Computed values

formula, system, method, remark, elastic momentum-transfer cross section Qm at 100 eV [Å²], elastic momentum-transfer cross section Qm at 300 eV [Å²], elastic momentum-transfer cross section Qm at 1000 eV [Å²], elastic momentum-transfer cross section Qm at 3000 eV [Å²]
an isolated pair of neutral N and Pt atoms, "lowest electronic state found, classical scattering by the repulsive part of the potential, by centre-of-mass energy", scalar-relativistic PBE0, not checked against measurements, 2.69, 1.70, 0.894, 0.428
free pair of neutral lithium and palladium atoms, "lowest electronic state found, classical scattering by the repulsive part of the potential, by centre-of-mass energy", scalar-relativistic MP2, not checked against measurements, 1.91, 1.02, 0.449, 0.179